According to r²SCAN, AgNbO3 (space group No. 12) has an isotropic shear modulus μ (Hill approximation) of 22.84 GPa, an E_VRH of 61.55 GPa, a VRH Poisson's ratio of 0.347, a v_L (polycrystal) of 4.099 km/s and a transverse sound velocity v_t of the polycrystalline aggregate of 1.984 km/s.
According to WC, NiFe (space group No. 221) has a DOS within ~0.2 eV of E_F of 1.615 states/eV per atom, a mean Fermi speed of 2.621 10⁵ m/s, a spin polarization P close to the Fermi level of -78.99 % and a largest single-site spin moment (m_max) of 2.781 μ_B. When Fe0.5Ni0.5 (alloy, Fm-3m) is measured, the ordered moment is 2.54 μB (single crystal, for Fe, 300 K, disordered, neutron scattering).
According to rVV10, V3ReS6Se2 (space group No. 44) (same cell size and shape as Ta3ReS6Se2) has a theoretical band gap E_g of 0.0 eV.
According to MVS, TaRh3B (space group No. 221) has a DOS within ~0.2 eV of E_F of 1.300 states/eV per atom.